[DFT (r2SCAN)] amorphous In-Zn oxide (In:Zn = 1:5), O atom (bonded to 3 In and 1 Zn; to 3 In and 2 Zn without the defect; 2.82 Å from the defect) at interstitial H (charge -1; as a hydroxyl; nearest metals Zn at 2.4 Å, Zn at 2.5 Å, Zn at 2.5 Å, Zn at 2.5 Å and Zn at 2.6 Å) (remark: such values missed their lab check; a learned potential made the glass; it may ionize in a larger cell; metals trap two of the electrons, and in HSE06 such forms are almost never as stable as charge +1): ¹⁷O NMR quadrupolar coupling parameter C_Q = -1.76 MHz, asymmetry parameter of the nuclear quadrupole interaction = 0.27
[r²SCAN+rVV10] Si(100)-(2×1), with one H on each dimer atom, band of the bend of SiH bonded to three Si (2 modes per cell) at the reacting site after the step Si-H* + HfCp(NMe2)3 → Si-Hf(C5H5)(NMe2)2* + HNMe2, 1.2 nm² cell (remark: the product may have lower forms): intensity-weighted mean harmonic frequency = 632 cm^-1, ω_harm (D in place of H) = 465 cm^-1
[harmonic transition-state theory on rev-vdW-DF2] MoCl5(a) + AlH3(a) → AlH3Cl(a) + MoCl4(a) on a Mo(110) surface (remark: this method missed its lab check on barriers; a bond is so stretched that an adsorbate may be little more than its pieces; only an estimate, as no saddle converged): 300 °C reverse rate constant per site at unit coverages, log10(k/s⁻¹) = 0.8
[r²SCAN+rVV10] F2 adsorbed on the α-quartz SiO2 (0001) surface (9.7 geminal silanols nm⁻²), coverage 0.70 per nm², reacted: split into OHF (with OH from the surface, unbound) and F (on Si), 1 F-F bond opened (remark: this method missed its lab check; other products may be lower): adsorption energy with surface reaction, referenced to the gas-phase molecule (exothermic negative) = -1.86 eV
[r²SCAN ΔSCF] amorphous indium gallium zinc oxide with an atomic ratio of In:Ga:Zn = 5:1:6, O atom (neighbours Ga at 1.86 Å (which has 4 O), Zn at 1.99 Å (4 O), Zn at 2.00 Å (5 O), In at 2.42 Å (6 O); 2.08 Å from the defect) at an O vacancy (charge +2; the missing O was bonded to 2 In and 2 Zn; nearest metals Zn at 2.3 Å, In at 2.4 Å, Zn at 2.5 Å, In at 2.6 Å and Zn at 3.0 Å) (remark: not checked against measurements; a learned potential made the glass; without the cell's charged background, about 0.2 eV higher per unit of positive charge): XPS chemical shift ΔEb of the O 1s level relative to its mean in the defect-free film = 0.55 eV
[LAK on r²SCAN geometries] a-InGaZnO4, O atom (bonded to 2 Ga and 1 Zn; 2.82 Å from the defect) at interstitial H (charge -1; as a hydroxyl; nearest metals In at 2.4 Å, Zn at 2.5 Å, Ga at 2.6 Å, Zn at 2.9 Å and In at 3.0 Å) (remark: such values missed their lab check; a learned potential made the glass; the structure isn't a minimum in HSE06; it may ionize in a larger cell; metals trap two of the electrons, and in HSE06 such forms are almost never as stable as charge +1): ¹⁷O NMR quadrupolar coupling parameter C_Q = 5.55 MHz
[HISS] alpha-Al2O3 [R-3c], P on Al's site, net spin 1 μB at charge -1 and 0 μB at charge -2 (remark: such barriers missed their lab check, and real ones can be far lower): Eb,n (classical, CC diagram, q = -1 before capture) = 0.15 eV, electron capture barrier from Marcus theory (initial charge state -1) = 0.05 eV
[PBEsol on r²SCAN+rVV10 geometries] Pca2_1 Hf0.5Zr0.5O2 (011) slab in vacuum (8 cation layers), polar axis: c, cation order: alternating Hf/Zr planes, substitution: 2 F for one O, substitutions per face: 1 per 37 Å² cell, face labels: by as-cut polarization (remark: not checked against measurements; the film left that phase as it relaxed, and what it became depends on the search): slab excess energy over the bulk crystal and isolated HF and H2O at 0 K, divided by the combined area of both faces = 0.432 J m⁻², formation energy relative to bulk monoclinic P21/c and gas-phase HF and H2O at 0 K = 181.7 meV per cation, vacuum level step across the film (positive-polarization side minus negative-polarization side) = -0.03 eV
[r²SCAN+rVV10//rev-vdW-DF2] C2H4(ads) → 2 CH2(ads) on Rh(211) (remark: the same calculation in rev-vdW-DF2 missed its lab check; the slab's lower magnetic state isn't used): intrinsic activation energy of the surface step, from the adsorbed reactant = 1.17 eV, transition-state level on the energy profile, with the gas-phase reactant as zero = -0.71 eV
[harmonic transition-state theory on optB88-vdW//rev-vdW-DF2] decomposition of adsorbed Ir(acac)(CO)2 to adsorbed Ir(CO)2 and adsorbed acetylacetonate on the (211) surface of iridium, acac: acetylacetonate (remark: the same calculation in rev-vdW-DF2 missed its lab check on barriers; the barrier may be too low, as DFT didn't follow the whole path): log10 of the forward rate coefficient in s⁻¹ at 200 °C = 12.6, log10 of the forward rate coefficient in s⁻¹ at 300 °C = 12.7, log10 of the forward rate coefficient in s⁻¹ at 400 °C = 12.7, 300 °C reverse rate constant per site at unit coverages, log10(k/s⁻¹) = 7.3, common logarithm of the reaction probability per molecule striking the surface from the gas at 300 °C = 0.0
[RPBE//r²SCAN+rVV10] bare (110) face of tungsten, H2O adsorbed on a full inhibitor layer of ethanol (bound by EtOH → C2H5O* + ½ H2; 6.7 per nm²), slab cell with a surface area of 1.48 nm² (remark: r2SCAN+rVV10 missed its lab check on layers' densities and losses; includes a rearrangement of the surface): molecular ΔE_ads (negative for binding) = 0.29 eV
[RPBE ΔSCF on r²SCAN+rVV10 geometries] bare Cu(111), O atom (bonded to C, and to Cu of the surface; accepting an H bond from O) of intact adsorbed acetylacetone (enol), coverage 1.14 per nm² (remark: its lab check passed, but had no case like this): binding energy of the O 1s photoemission line (zero at the Fermi level, calibrated using one measured line) = 531.24 eV
[LDA on r²SCAN+rVV10 geometries] free-standing wz-ZnO(10-10) (bulk space group P6_3mc, thickness of 6 cation layers), (2×1) surface cell of 34 Å², 2 H2O adsorbed per side (remark: not checked against measurements): energy relative to bulk wurtzite (P63mc) and isolated H2O at 0 K = -84.7 meV per cation
[HISS] a Si dangling bond (backed by two Ge and one Si) with added NH2 near the interface of HfO2/SiO2 on Si0.75Ge0.25(001) strained to Si, 0.6 Å into the Si0.75Ge0.25 from interface 4, the lower (001) face of Si0.75Ge0.25 against SiO2 (remark: one site in one model; the site was built around H, so may be tight; a lower structure may be missing; the passivant also bonds to other atoms; not checked against measurements): passivation reaction energy (negative if exothermic) exchanging atoms with N2 molecules and H2 molecules (Fermi level at mid-gap of Si0.75Ge0.25) = -1.89 eV, passivation reaction energy (negative if exothermic) from NH3, releasing 1/2 H2 (Fermi level at mid-gap of Si0.75Ge0.25) = -0.67 eV
[LAK] C16 Zr2Ni [I4/mcm], r2SCAN structure: Sharvin conductance per unit area through the (001) plane = 0.407 ×10¹⁵ S/m², Sharvin conductance per unit area through the (100) plane = 0.484 ×10¹⁵ S/m², Sharvin conductance per unit area through the (110) plane = 0.483 ×10¹⁵ S/m², Sharvin conductance per unit area through the (101) plane = 0.452 ×10¹⁵ S/m², Sharvin conductance per unit area through the (111) plane = 0.469 ×10¹⁵ S/m²
[PBEsol with a finer k-mesh on r²SCAN+rVV10 geometries] a shorted capacitor of polar (Pca21) Hf0.5Zr0.5O2 (001) between W(110) electrodes, 8 cation planes thick, ordered alloy, bcc W strained to fit the film, abrupt single-domain model, polarization counted from cubic fluorite, with 1/2 H added for each outermost cation at its top interface, polarized away from the top interface (remark: the same calculation in HSE06 missed its lab check): Φn (P pointing away from the interface) = 1.59 eV, Schottky barrier for electrons ΦBn (P toward the contact) = 1.64 eV, hole injection barrier at the electrode from which the polarization points away = 2.46 eV, hole barrier height for polarization directed toward the interface = 2.41 eV
[HSE06-D3//r²SCAN+rVV10] Zr(NMe2)4 adsorbed on bare monoclinic HfO2(-111), coverage 0.76 per nm², intact (remark: not checked against measurements): adsorption energy (negative if bound) = -4.03 eV
[ωB97M-V//PBE0-D3(BJ)] gas-phase reaction Hf(N(CH3)2)4 → Hf(CH3NCH2)(N(CH3)2)2 + HN(CH3)2 (remark: not checked against measurements): ΔHr(T = 298 K) = 249.3 kJ mol⁻¹
[r²SCAN-D4/SMD//B3LYP-D4] reaction of Si(NH2)(OH)2-N(SiH3)2 (SiN cluster model) with liquid water to break the Si-N bond, extra explicit H2O: 3, medium: pure water, mechanism: associative (remark: this method missed its lab check): G_rel of the reactant complex (RC) at 25 °C, with the infinitely separated reactants set to zero = 6.4 kJ mol⁻¹, G_rel of the 1st TS (Si–O formation with 2-fold H transfer, 25 °C, separated reactants as reference) = 44.7 kJ mol⁻¹, relative Gibbs energy of intermediate 1 (adduct, 25 °C, separated reactants = 0) = -0.5 kJ mol⁻¹, ΔG(IM2) relative to isolated reactants (adduct, T = 25 °C) = 44.4 kJ mol⁻¹, ΔGPC relative to isolated reactants (T = 25 °C) = -41.0 kJ mol⁻¹
[a mean-field microkinetic model on r²SCAN+rVV10//rev-vdW-DF2 (worse than guessing on published processes)] thermal ALD of NiSi2 on Si-terminated NiSi2(111) from Ni(dmap)2, then SiCl4, then H2, doses: 10 Pa for 2 s then 100 Pa for 10 s then 100 Pa for 10 s, with 5 s purges, dmap: 1-dimethylamino-2-propoxide (remark: this model missed its lab check; growth from the precursor alone may be false; the model has no sink for the precursor's carbon, so any that stays limits growth; some by-products' volatility is assumed; saturation is unsure, as dense layers rebuild the surface; no growth of NiSi2, with solid SiO2 favoured; that may be false, as this functional puts deposition too far uphill; not yet steady): net Ni deposition per ALD cycle at 300 °C = 0.00 atoms/nm², net Si deposition per ALD cycle at 300 °C = 0.00 atoms/nm², net Ni deposition per ALD cycle at 400 °C = 0.038 atoms/nm², net Si deposition per ALD cycle at 400 °C = 0.11 atoms/nm²
[transition-state theory on r²SCAN+rVV10 (no better than guessing on published processes)] bare Cu(111) as against amorphous HfO2 with 6.7 × 10¹⁴ OH/cm², initial uptake of dichlorobis(cyclopentadienyl)hafnium after the inhibitor acetylacetone (enol) (100 Pa; a layer with a one-molecule gap in each cell wherever it stays), precursor partial pressure 10 Pa (remark: this method missed its lab check on sticking probabilities; first steps on ideal surfaces, not a film's selectivity; one patch of a glass that a learned potential made; the limits are for a further step that takes 1 s or no time; this approach missed its lab check on selectivity; uptake on Cu(111) is rough; uptake on HfO2 may be too low): minimum log10 ratio of the uptake rate on Cu(111) to that on HfO2 at 150 °C = 0.1, minimum log10 ratio of the uptake rate on Cu(111) to that on HfO2 at 250 °C = -2.3, minimum log10 ratio of the uptake rate on Cu(111) to that on HfO2 at 350 °C = -4.0, upper bound on log10 of the uptake-rate ratio, Cu(111) to HfO2, at 150 °C = 17.1, upper bound on log10 of the uptake-rate ratio, Cu(111) to HfO2, at 250 °C = 16.3, upper bound on log10 of the uptake-rate ratio, Cu(111) to HfO2, at 350 °C = 15.7
[ωB97M-V//ωB97X-D3(BJ)] gaseous Ni(dmap), name: (1-dimethylamino-2-propoxo)nickel (remark: a ground state's spin is unsure): Ni 4s component of the MO hosting the attached electron after geometry relaxation of the anion = 56 %, excess-electron MO fraction outside the free atoms' occupied AO shells (optimized anion) = 32 %, √⟨r²⟩ of the excess-electron orbital at the anion's equilibrium structure = 2.5 angstrom
[CCSD(T)//ωB97X-D3(BJ)] gas-phase dissociative ionization e⁻ + Si(O)MeF → SiMeF⁺ + O + 2 e⁻ (remark: not checked against measurements): thermochemical onset at 0 K = 15.06 eV
[PBE0-D3(BJ)/SMD//B3LYP-D4 with no outer waters and a literature proton hydration energy] dissociation of [Fe(NH2OH)(H2O)5]³⁺ into [Fe(NH2O)(H2O)5]²⁺ and H⁺ in water, ligand, in any protonation state: hydroxylamine (remark: the same calculation in ωB97M-V/SMD missed its lab check; the method's mean absolute error on like measurements is 4.1 log units; a ligand is largely a radical, so the oxidation state is only formal): pKa (25 °C) = -8.1